Within TM, Ba3Sr2CaPd3Ag3 (C2, No. 5) is found to have a N(E) within ~0.4 eV of EF of 0.530 states/eV per atom.